DFT results

Q: What does GGA-PBEsol give for a (11-20) slab of Y2ScAlO6 in P-6m2 (slab thickness = 7.0 Å)?
A: The ionization potential is 5.15 eV.

Task: estimate the PET-OMAD-S+D3(BJ) (machine-learned potential) result for InSbSeTe2 in R3m.
Answer: elastic stiffness constant C44 17.66 GPa and ν (Hill average) 0.350

Q: What does LDA give for Al3GaN4 in P63mc (remark: doubtful: it includes the strain energy of another functional's geometry)?
A: The heat of formation is -1.45 eV atom⁻¹.

Q: What does GGA-PBE give for a (001) slab of Si (13.7-Å-thick slab passivated with hydrogen)?
A: The ionization potential is 4.94 eV.

Q: What does GGA-PBEsol give for a (010) slab of SnSiO4 in Cmmm (slab thickness = 9.8 Å)?
A: The ionization potential is 7.00 eV.

Q: What does GGA-PBE give for a (11-20) slab of ScAlO3 in R3c (slab thickness = 7.7 Å)?
A: The surface energy per unit area is 1.42 J m⁻².

Q: What does GGA-PBE give for a (10-10) slab of Na3Cl2I in P-3m1 (slab thickness = 11.0 Å)?
A: The ionization potential is 5.73 eV.

Task: estimate the GGA-PBEsol result for a (100) slab of Mo2CSi in Pmn21 (slab thickness = 8.9 Å).
Answer: density of states within about 0.2 eV of the Fermi energy 0.757 states/eV per atom